DFT results

DFT (r2SCAN) gives CmO2(1 1 1) surface in Fm-3m, cubic an E_vac − EF of 5.74 eV.
DFT (r2SCAN) gives Cu6Zn6Al(1 0 0) surface in Fmm2, orthorhombic an E_vac − EF of 4.67 eV.
DFT (LDA) predicts that NbC8(0001) surface in P6/mmm, hexagonal has an E_vac − EF of 3.11 eV.
DFT (r2SCAN) gives the (130) surface of ScPtBe in Cmcm an E_vac − EF of 3.75 eV.
DFT (r2SCAN) predicts that MgRhGa(10-13) surface in P-3m1, trigonal has an E_vac − EF of 3.73 eV.
DFT (r2SCAN) predicts that the (120) surface of NaLaRh2O6 in Pmn21 has an E_vac − EF of 5.14 eV.
DFT (r2SCAN) gives monoclinic Co4Al13(1 1 -2) surface in C2/m, monoclinic (non-spin-polarized) an E_vac − EF of 4.41 eV.
DFT (r2SCAN) predicts that CaCuNiO4(1 1 0) surface in Pnma, orthorhombic has an E_vac − EF of 4.92 eV.
r²SCAN+rVV10 gives Na2NbSe3(1 0 -1) surface in C2/m, monoclinic an E_vac − EF of 3.69 eV.
r²SCAN+rVV10 gives Sc2OS(10-12) surface in P63/mmc, hexagonal an E_vac − EF of 3.09 eV.
DFT-PBEsol gives PtHg2(1 1 1) surface in P4/mmm, tetragonal an E_vac − EF of 4.57 eV.
DFT (r2SCAN) gives L1₁-ordered PtCu(02-21) surface an E_vac − EF of 5.17 eV.
DFT (r2SCAN) gives RuAlB(1 5 0) surface in Cmcm, orthorhombic an E_vac − EF of 4.82 eV.
DFT (r2SCAN) gives the (0001) surface of Sc2BeBSe in P-6m2 an E_vac − EF of 4.87 eV.
r²SCAN+rVV10 predicts that MoTc(11-21) surface in P-3m1, trigonal has an E_vac − EF of 4.32 eV.
DFT (r2SCAN) gives Ta2MnB2(3 0 1) surface in P4/mbm, tetragonal an E_vac − EF of 4.24 eV.
DFT (r2SCAN) gives Hf3CN(2-1-13) surface in R-3, rhombohedral an E_vac − EF of 3.78 eV.
DFT (r2SCAN) gives Hf2Nb9Tc(1 0 6) surface in P4/mmm, tetragonal an E_vac − EF of 4.52 eV.
DFT (r2SCAN) gives the (11-22) surface of ZrTa4N6 in P6322 an E_vac − EF of 4.02 eV.
DFT (r2SCAN) gives the (001) surface of InNbO2F in P4/mmm an E_vac − EF of 3.96 eV.
DFT (r2SCAN) gives the (210) surface of Ir2Si in Fm-3m an E_vac − EF of 5.36 eV.
DFT-PBEsol predicts that the (110) surface of Y3AlSi5 in I41md has an E_vac − EF of 3.96 eV.